Calculations on the reaction HCOOH* → HCO* + OH* on Ru(0001) precovered with 1.3 dmpd per nm² (1.59 nm² cell, dmpd: 2,4-dimethylpentadienyl) with r²SCAN+rVV10//rev-vdW-DF2 (remark: not checked against measurements; an adsorbed state may be short-lived) yield a reaction energy (each species adsorbed separately) of -0.60 eV.
With rev-vdW-DF2, we obtain for the HCOO adsorbate on the Mo(321) slab with a pre-existing adlayer of 2.4 Cp rings/nm² (1.67 nm² cell) (remark: the layer has a lower arrangement that the search missed) a shortest bond from adsorbate O to surface Mo of 2.15 Å, a shortest bond from adsorbate C to surface Mo of 2.27 Å, a longest O-C bond length within the adsorbate of 1.39 Å and a C-H bond length within the adsorbate of 1.10 Å.
With HSE06, we obtain for the calcium–manganese complex (CaGa–MnGa) in gallium(III) nitride (GaN) (net spin 2 μB at charge +1 and 3 μB at charge 0) a mass-weighted displacement ΔQ between the charge states (+1/0) of 1.39 amu^½ Å and a largest displacement of an atom between the charge states (+1/0) of 0.13 Å.
With PBEsol ΔSCF on r²SCAN+rVV10 geometries, we obtain for a C atom (in C10H10LaO3; bonded to H, O and 2 C; one of 2 alike) of the adsorbed product of the step O-La(C5H5)2* + O3 → O-La(C5H5)(C5H5O3)* (earlier: LaCp3 binds at O-H and loses Cp as CpH) on α-cristobalite SiO2(101) with 4.9 single silanols per nm² (coverage 0.61 per nm²) (remark: its lab check passed, but had no case like this; the product may have lower forms; less sure, as electrons probably drifted into a level that the hole pulls down) a core-level C 1s binding energy (from the vacuum level of the adsorbate-free surface, calibrated to one measured line) of 291.33 eV.
With PBEsol ΔSCF on r²SCAN+rVV10 geometries, we obtain for a Si atom (in ClSi; bonded to Cl, and to 4 Ta of the surface) of reacted Si2Cl6 (split into ClSi (on Ta), 5 × Cl (on Ta) and Si (on Ta)) on Ta(110) (clean surface) (coverage 0.81 per nm²) (remark: its lab check passed, but had no case like this; other products may be lower) a core-level Si 2p3/2 binding energy (from the Fermi level, calibrated to one measured line) of 99.13 eV.
Calculations on the aqueous cleavage of the Si-O bond of Si(OH)3-OH by water (helped by NH4⁺) (3 further explicit waters, etchant at 1 mol/L, associative path) with r²SCAN-D4/SMD//B3LYP-D4 (remark: this method missed its lab check) yield a Gibbs energy barrier at 25 °C (largest rise from the reactants or any minimum reached first) of 75.7 kJ/mol and a log10 of the Eyring rate per bond in s⁻¹ (25 °C, 1 mol/L of etchant) of -0.5.
Calculations on the gas-phase dissociative electron attachment e⁻ + La(NH2)(NEtMe)2 → La(NEtMe)2⁻ + NH2 with PBE0-D3(BJ)//ωB97X-D3(BJ) (remark: not checked against measurements) yield a thermochemical threshold energy at 0 K of 3.37 eV.
With r²SCAN+rVV10 on r²SCAN geometries, we obtain for the recoil ejection of H from the surface of amorphous HfO2 with 6.7 OH per nm² (kick along the outward normal to the H atom, which has 1 H-O bond to the surface and is outermost, 1.19 nm² cell at 0 K) (remark: not checked against measurements; a learned potential made the glass) a frozen-atom removal energy (to take neutral H far away with every atom frozen) of 5.14 eV.
With r²SCAN+rVV10, we obtain for the reaction N-H* + Co(iPr-amd)2 → N-Co(iPr-amd)* + HiPr-amd (first ligand exchange; iPr-amd = N,N'-diisopropylacetamidinato) on β-Si$_3$N$_4$(0001) substrate with reactive-site densities of 6.0 NH$_2$/nm² and 6.0 NH/nm² (1.50 nm² cell) a H-N distance at the transition state (a bond that the reaction forms) of 1.28 Å, a Co-N distance at the transition state (a bond that the reaction forms) of 2.15 Å, a N-H distance at the transition state (a bond that the reaction breaks) of 1.32 Å, a Co-N distance at the transition state (a bond that the reaction breaks, shorter of two) of 2.03 Å, a Co-N distance at the transition state (a bond that the reaction breaks, longer of two) of 3.00 Å and a lower bound on the transition state's imaginary frequency of 1082 cm-1.
Calculations on a P atom (bonded to 3 Cl, and to Rh of the surface) of intact adsorbed PCl3 on Rh(111) (clean surface) (coverage 1.01 per nm²) with r²SCAN+rVV10 (remark: at best metastable, as a reacted form is lower) yield a shortest bond length P-Cl of 2.05 Å, a longest bond length P-Cl of 2.16 Å, a bond length P-Rh (to the surface) of 2.10 Å and a height above the adsorbate-free surface's top heavy atom of 2.2 Å.
Calculations on the reaction Al(CH3)* → Al* + CH3* on Al/Co-terminated CoAl(110) precovered with 7.7 Al(CH3) per nm² (0.91 nm² cell) with optB88-vdW//rev-vdW-DF2 (remark: this method puts whole depositions too far uphill) yield a reaction energy (each species adsorbed separately) of 2.10 eV.
With r²SCAN on HSE06 geometries, we obtain for F on O's site next to Hf on Al's site in alpha-Al2O3 (R-3c) (charge -1, spin 1/2, about C1 symmetry, nucleus: Al with 5 O at 1.89 to 2.05 Å, 3.05 Å from the atom with the most spin) (remark: the isotropic part lacks core polarization) an isotropic ²⁷Al hyperfine coupling a of -114 MHz and an axial ²⁷Al hyperfine coupling b (A∥ = a + 2b) of -3.56 MHz.
Calculations on an In atom (neighbours O at 2.08, 2.08 and 2.20 Å; nearest metal Zn at 3.04 Å; 4.01 Å from the defect) with the most spin in its sphere at an O vacancy holding one H (charge 0; as H on metal; the missing O was bonded to 2 Ga and 1 Zn; nearest metals Zn at 1.8 Å, Ga at 2.0 Å, Ga at 2.8 Å, Ga at 3.7 Å and Ga at 4.0 Å) in reduced-density amorphous InGaZnO$_4$ (ρ = 5.24 g cm⁻³) with HSE06 on r²SCAN geometries (remark: not checked against measurements; a learned potential made the glass; this method's Ga and In couplings were 30 to 70% too small in two measured radicals; the isotropic part lacks core polarization; this form is never the stable one in HSE06) yield an isotropic ¹¹⁵In hyperfine coupling of 6835 MHz, a principal ¹¹⁵In hyperfine value (smallest in size) of 6740 MHz, a principal ¹¹⁵In hyperfine value (middle in size) of 6740 MHz and a principal ¹¹⁵In hyperfine value (largest in size) of 7025 MHz.
With PBE0-D3(BJ)//ωB97X-D3(BJ), we obtain for the gas-phase ligand exchange Nb(CH3)3Cl2 + BH3 → NbH(CH3)2Cl2 + BH2CH3 (remark: not checked against measurements; part of the path wasn't followed, so the barrier may be higher) a transition-state enthalpy at 298 K (relative to the separated reactants, singlet path) of 15.3 kJ/mol.
Calculations on an N atom (bonded to 2 H and C) of gaseous butylamine (BuNH2) (isolated molecule) with all-electron r²SCAN ΔSCF on r²SCAN+rVV10 geometries yield a core-level N 1s binding-energy shift (relative to N bonded to 3 H in gaseous NH3) of -0.76 eV.
Calculations on the antimony–tellurium complex (SbSi–TeSi) in elemental silicon (Si) (net spin 0 μB at charge +3 and 1 μB at charge +2) with HSE06 (remark: the pair isn't bound at some charges; such values missed their lab check) yield a relaxation energy (charge +3, from the geometry of charge +2) of 0.24 eV, a Huang Rhys factor (charge +3, from the geometry of charge +2) of 15, an effective phonon energy (charge +3, along the +3/+2 configuration coordinate) of 15 meV, a relaxation energy (charge +2, from the geometry of charge +3) of 0.17 eV, a Huang Rhys factor (charge +2, from the geometry of charge +3) of 16 and an effective phonon energy (charge +2, along the +3/+2 configuration coordinate) of 11 meV.
Calculations on Pd on B's site in BN (F-43m) with HSE06 yield a distance from the Pd atom to its nearest neighbour, N (charge -1) of 1.90 Å, a displacement of the Pd atom from the lattice site (charge -1) of 0.09 Å, a distance from the Pd atom to its nearest neighbour, N (charge -2) of 1.91 Å, a displacement of the Pd atom from the lattice site (charge -2) of 0.02 Å, a distance from the Pd atom to its nearest neighbour, N (charge -3) of 1.94 Å and a displacement of the Pd atom from the lattice site (charge -3) of 0.02 Å.
With RPBE//r²SCAN+rVV10, we obtain for the reaction SiCl4 → SiCl3* + Cl* (dissociative adsorption) on bare Al(111) (1.10 nm² cell) (remark: r2SCAN+rVV10 missed its lab check on barriers) an activation barrier (from the adsorbed state) of 1.06 eV, a transition-state energy (relative to the separated reactants) of 1.23 eV, a reverse barrier of 1.41 eV and an overall barrier (largest rise from any state to a later one) of 1.23 eV.
With ωB97M-V/SMD//B3LYP-D4, we obtain for the first intermediate in the aqueous cleavage of the Si-O bond of Si(CH3)F2-OSiH3 (a cluster model of a low-k organosilicate) by HF with H3O⁺ (3 further explicit waters, etchant at 1 mol/L, its parts already together, associative path; at this point: adduct) a Si-O Wiberg bond order (bond to the leaving group) of 0.64, an intrinsic atomic orbital charge on the central Si of 1.90 e and an intrinsic atomic orbital charge on the leaving O of -0.98 e.
With HSE06, we obtain for the cadmium–magnesium complex (CdGa–MgGa) in gallium(III) phosphide (GaP) (in its lowest form at each charge) (remark: the pair may not be bound; not checked against measurements) a relaxation volume (charge -2, Fermi level at the valence band top) of 16.3 Å³, a relaxation volume (charge -2, Fermi level at the conduction band bottom) of 22.8 Å³, a slope of the formation energy with tensile biaxial strain in the (001) plane (charge -2, Fermi level at the valence band top, minimum over orientations) of -109 meV/%, a slope of the formation energy with tensile biaxial strain in the (001) plane (charge -2, Fermi level at the valence band top, maximum over orientations) of -89 meV/%, a slope of the formation energy with tensile strain under uniaxial stress along [110] (charge -2, Fermi level at the valence band top, minimum over orientations) of -54 meV/% and a slope of the formation energy with tensile strain under uniaxial stress along [110] (charge -2, Fermi level at the valence band top, maximum over orientations) of -38 meV/%.
Calculations on the lithium–vacancy complex (LiGa–VO) in monoclinic gallia (charge +1, spin 1/2, on the Ga site with 4 O at a mean 1.84 Å and the O site with 3 Ga at a mean 1.91 Å, about C1 symmetry, nucleus: O with 3 Ga at 1.86 to 1.90 Å, 2.9 Å from the atom with the most spin) with HSE06 yield a principal ¹⁷O hyperfine value (smallest in size) of 0.97 MHz, a principal ¹⁷O hyperfine value (middle in size) of 1.00 MHz, a principal ¹⁷O hyperfine value (largest in size) of -14.1 MHz and a core-polarization part of the isotropic ¹⁷O hyperfine coupling of 4.06 MHz.
With PBEsol on HSE06 geometries, we obtain for interstitial H next to interstitial H in ZrSiO4 (I41/amd) (charge -1, spin 1/2, about C1 symmetry, nucleus: Zr with 8 O at 2.19 to 2.33 Å and 1 H at 2.31 Å, with the most spin) (remark: hardly checked against measurements for such a metal; this charge is never the stable one; the orbital term is left out, and may be large; the isotropic part lacks core polarization) an axial ⁹¹Zr hyperfine coupling b (A∥ = a + 2b) of 16.3 MHz.
Calculations on nickel replacing tin (NiSn) in rutile stannic oxide (P4$_2$/mnm) (charge -1, spin 3/2, about D2h symmetry, nucleus: Sn with 6 O at 2.06 to 2.07 Å, 5.74 Å from the atom with the most spin, mean of 8 alike) with DD-PBE0 on HSE06 geometries (remark: the ground state is unsure; the isotropic part lacks core polarization) yield an isotropic ¹¹⁹Sn hyperfine coupling a of 1.95 MHz and an axial ¹¹⁹Sn hyperfine coupling b (A∥ = a + 2b) of -0.15 MHz.
With r²SCAN on HSE06 geometries, we obtain for the aluminum–boron complex (AlMg–BMg) in magnesia (MgO) (charge +1, spin 1/2, about Cs symmetry, nucleus: O with 6 Mg at 2.09 to 2.12 Å, 2.99 Å from the atom with the most spin) (remark: in a test radical the isotropic part was over 25% off the all-electron value) an isotropic ¹⁷O hyperfine coupling a of -8.95 MHz and an axial ¹⁷O hyperfine coupling b (A∥ = a + 2b) of -0.34 MHz.
With r²SCAN-D4/SMD//B3LYP-D4 with no outer waters, we obtain for the aqueous conversion of [Mg(C6H4O2)(OH)(H2O)2]⁻ (trigonal bipyramidal, singlet, ligand bound by 2 phenolic O) to [Mg(C6H4O2)(OH)(H2O)]⁻ (tetrahedral, singlet, ligand bound by 2 phenolic O) (balanced by liquid water; ligand, in any protonation state: catecholate) (remark: not checked against measurements) a standard Gibbs energy change at 25 °C of 7.7 kJ/mol.
Calculations on carbon (C) (P6$_3$/mmc) (graphitic structure, in tension along [2-1-10], other stresses relaxed) with r²SCAN+rVV10 yield a gap between the layers (at 12.5% tensile strain) of 3.365 Å, a gap between the layers (at 15% tensile strain) of 3.330 Å, a gap between the layers (at 17.5% tensile strain) of 3.320 Å, a gap between the layers (at 18.8% tensile strain) of 3.310 Å, a gap between the layers (at 19.4% tensile strain) of 3.301 Å and a gap between the layers (at 20% tensile strain) of 3.312 Å.
With ωB97X-D3(BJ), we obtain for the transition state of the gas-phase protolysis Pt(CH3)(cod)I + HI → Pt(cod)I2 + CH4 (singlet path; cod: 1,5-cyclooctadiene) a magnitude of the imaginary frequency of 1068 cm-1, a Pt-H distance (additional bond between the two reactants) of 1.85 Å, a Pt-H Mayer bond order (additional bond between the two reactants) of 0.19 and a total Hirshfeld charge on the first reactant's atoms of 0.26 e.
With r²SCAN with HSE06 band edges, we obtain for an interstitial argon atom (Ar$_{i}$) in ordered AlSb$_{0.125}$As$_{0.875}$ (F$\bar{4}$3m) (an ordered alloy, with the pure elements as reservoirs) (remark: a lower state may be missing; not checked against measurements) a formation energy with Fermi level in mid gap of 4.20 eV and a most stable charge with Fermi level in mid gap of 0.00 e.
Calculations on an O atom (bonded to 2 In, 1 Ga and 1 Zn; to 1 In, 1 Ga and 1 Zn without the defect; 2.93 Å from the defect) at interstitial H (charge -1; as a hydroxyl; nearest metals Zn at 2.4 Å, In at 2.4 Å, Zn at 2.4 Å, In at 2.5 Å and Zn at 2.9 Å) in amorphous InGaZnO_x (In/Ga/Zn molar ratio 5/1/6) with r2SCAN (remark: such values missed their lab check; a learned potential made the glass; the structure isn't a minimum in HSE06; it may ionize in a larger cell; metals trap two of the electrons, and in HSE06 such forms are almost never as stable as charge +1) yield a quadrupole coupling C_Q of ¹⁷O of 3.09 MHz and a field-gradient asymmetry η of 0.71.
Calculations on Ca-Ti co-doped h-BN-like AlN (8.33% Ca, 8.33% Ti of cation sites), constrained to be planar (clamped to the wurtzite phase's (0001) plane at +1% biaxial strain, one quasi-random Al40Ca4Ti4N48 cell) with HSE06 on r²SCAN+rVV10 geometries (remark: not checked against measurements) yield a highest filled level relative to the wurtzite film's (aligned at the anions) of 0.84 eV and a lowest empty level relative to the wurtzite film's (aligned at the anions) of 0.03 eV.
Calculations on the reaction Rh(CH2CHCH2)(CO)2* → Rh(CO)2* + CH2CHCH2* on Si-terminated MnP-type RhSi(011) (axes b < a < c) precovered with 3.8 N(CH3)2 per nm² (1.58 nm² cell) with rev-vdW-DF2 (remark: this method missed its lab check on clean surfaces' barriers; the saddle is mainly another motion than the bond's breaking) yield an activation barrier from the adsorbed reactant of 0.73 eV, an energy of the transition state relative to the gas-phase reactant of -1.42 eV and an energy of the transition state less that on the clean surface, both relative to the gas of 1.26 eV.
Calculations on tantalum replacing aluminum (TaAl) in aluminium antimonide (AlSb) (neutral, 2 unpaired electrons, 1e20 defects/cm³) with r²SCAN + T-matrix and Boltzmann transport (remark: this method missed its lab check; leaves out scattering by the defect's spin or reorientation) yield a lattice thermal conductivity at 300 K (with only the defect's mass change) of 26.5 W/(m K) and a lattice thermal conductivity at 300 K (with only the defect's force-constant change) of 37.3 W/(m K).